crystal; system; theory; remark; total energy referenced to the bulk P42/mnm rutile phase and isolated HCl molecules (T = 0 K) [meV per cation]; excess energy of the underlying bulk polymorph over bulk rutile (P42/mnm) [meV per cation]
isolated TiO2(101) slab of 4 cation layers cleaved from bulk anatase (I41/amd); cell: 2×1, cell area: 39 Å², HCl uptake: 2 per face per cell; LDA on r²SCAN+rVV10 geometries; "not checked against measurements; these methods wrongly put other TiO2 phases below rutile"; -144.1; -35.8